r2SCAN run on V4PS8 (F-43m, cubic), chromium replacing vanadium, 1 in 8 (remark: doubtful: it includes the strain energy of another functional's geometry) finished: substitution energy = 0.75 eV
PET-OMat-S (machine-learned potential) run on Ca2Pd3AgSb4 (C222, orthorhombic), zinc replacing palladium (5-fold site), 1 in 9 finished: substitution energy = 0.97 eV
r²SCAN+rVV10 run on ordered Hf0.5Zr0.25Ti0.25Se2 (C2/m, monoclinic), vanadium replacing hafnium, 1 in 8 (remark: doubtful: it includes the strain energy of another functional's geometry) finished: substitution energy = 2.41 eV
TM run on MgPd3In3 (R-3m, rhombohedral), silver replacing indium, 1 in 12 (remark: doubtful: it includes the strain energy of another functional's geometry) finished: substitution energy = 0.54 eV
MS-B86bl run on pyrite-type palladium pernitride, iridium replacing palladium, 1 in 16 (remark: doubtful: it includes the strain energy of another functional's geometry) finished: substitution energy = 0.24 eV
SevenNet-l3i5+D3(BJ) (machine-learned potential) run on AgCuGa2Se2Te2 (C2), Sb substituting for Te, 1 in 10 finished: substitution energy = 0.64 eV
SevenNet-0 (machine-learned potential) run on Ba2MgAu3Zn4 (P-4m2, tetragonal), cadmium replacing magnesium, 1 in 4 finished: substitution energy = -0.09 eV
PET-MAD-S 1.6 (machine-learned potential) run on Ag2GeSSe2 (Cmc21, orthorhombic), indium replacing germanium, 1 in 6 finished: substitution energy = -0.62 eV
HSE06 run on TiTaV2Ge2 (P4mm, tetragonal), scandium replacing tantalum, 1 in 4 finished: substitution energy = -0.46 eV
PET-OMat-S (machine-learned potential) run on Heusler ScPd2In (Fm-3m, cubic), nickel replacing palladium, 1 in 16 finished: substitution energy = 0.86 eV
HSE06 run on CrN2 (P63/mmc), V substituting for Cr, 1 in 18 finished: substitution energy = -1.61 eV
rVV10 run on tritin tetroxide (P21/c, monoclinic), lutetium replacing tin (3-fold site), 1 in 12 finished: substitution energy = -2.15 eV
LDA run on B2 ruthenium aluminide, yttrium replacing ruthenium, 1 in 16 (remark: doubtful: it includes the strain energy of another functional's geometry) finished: substitution energy = 1.45 eV
BLYP run on 4H-germanium, substitutional ruthenium (site 2 of 2), 1 in 32 (remark: doubtful: it includes the strain energy of another functional's geometry) finished: substitution energy = 0.85 eV
r2SCAN run on delafossite YCuO2 (R-3m, rhombohedral), silver replacing copper, 1 in 7 finished: substitution energy = 0.51 eV
r2SCAN run on Sr2Ag4GaSn3 (C222, orthorhombic), sodium replacing strontium, 1 in 6 finished: substitution energy = 1.78 eV
r2SCAN run on Ni2In3 (P-3m1, trigonal), tantalum replacing indium (6-fold site), 1 in 18 (remark: doubtful) finished: substitution energy = 0.85 eV
PBEsol run on shandite-type Ni3In2Se2, sulfur replacing selenium, 1 in 8 finished: substitution energy = -0.44 eV
PBEsol run on SnGeSi4 (P-3m1, trigonal), indium replacing tin, 1 in 6 finished: substitution energy = 0.20 eV
MACE-MPA-0 (machine-learned potential) run on Sc3Co8Sn (P3m1, trigonal), zinc replacing cobalt (site 1 of 4), 1 in 24 finished: substitution energy = 0.17 eV
HSE06 run on In3Te4 (P-43m, cubic), lead replacing indium, 1 in 12 finished: substitution energy = -0.24 eV
PBEsol run on SrRhPdP2 (I-4m2, tetragonal), lithium replacing palladium, 1 in 5 finished: substitution energy = -0.20 eV
MACE-MPA-0 (machine-learned potential) run on zinc sulphide (P3m1, trigonal), iron replacing zinc (site 1 of 8), 1 in 24 finished: substitution energy = 1.43 eV
r²SCAN+rVV10 run on ordered Mg0.25Zn0.75Se0.5Te0.5 (P3m1, trigonal), antimony replacing zinc (next to 1 Se and 3 Te), 1 in 12 finished: substitution energy = 2.90 eV